DFT results

compound  space group  case  method  result
KSnAs  P63mc  (10-10) surface, 7.1 Å film  r2SCAN  mean distance to the nearest neighbour 2.859 Å; distance between the film's outermost nuclei 6.197 Å; shortest distance between two atoms 2.682 Å
TaGe2Sb  R3m  (11-20) surface, 7.3 Å film  PBEsol  mean distance to the nearest neighbour 2.640 Å; distance between the film's outermost nuclei 6.747 Å; shortest distance between two atoms 2.536 Å
α-germanium selenide  -  freestanding sheet, 3-layer stack  rev-vdW-DF2  mean distance to the nearest neighbour 2.568 Å; height between the outermost atoms 13.67 Å; mean spacing of the layers 5.526 Å
Al$_2$TeSe  R3m  freestanding sheet, 2-layer stack  PBE+D3(BJ)  mean distance to the nearest neighbour 2.550 Å; height between the outermost atoms 13.36 Å; mean spacing of the layers 8.341 Å